Computed values

At the DD-r2SCANH level, orthorhombic Na3Ca2BiO6 (Fddd, No. 70) shows a calculated occupied-unoccupied gap of 4.317 eV.
At the LDA level, cubic NaBaSrO6I (F-43m, No. 216) shows a directionally averaged hole effective mass (harmonic mean) of 1.488 mₑ, a G_H of 58.16 GPa, a VRH Young's modulus of 146.5 GPa, a highest phonon frequency at q = 0 for the cell used in the calculation of 752.7 1/cm, a Poisson's ratio (Voigt–Reuss–Hill average) of 0.259 and an isotropic aggregate V_P of 5.522 km s⁻¹.
At the r²SCAN level, the (001) surface of TiNbCN (C2/m) (15.5 Å film) shows an electron work function of 3.05 eV.
According to MS0, hexagonal Ca2AgAuAs2(11-20) surface (P-6m2, No. 187) (thickness t = 4.4 Å) has an IP of 4.02 eV.
According to HSE06, monoclinic Zn2SiF8(010) surface (C2/m, No. 12) (thickness t = 9.7 Å) has a conduction band minimum below the vacuum level of 4.03 eV.
According to LAK, tetragonal TiCo2Pt (P4/mmm, No. 123) (remark: doubtful: it includes the strain energy of another functional's geometry) has a heat of formation of -0.27 eV/atom.
At the HSE06 level, tetragonal magnesium sulfate (I41/amd, No. 141) shows a calculated E_gap of 7.95 eV.
At the GGA-PBEsol level, Co3NiSi4 (P4/mmm) shows a lattice constant a of 3.906 Å and a c-axis lattice parameter of 5.575 Å.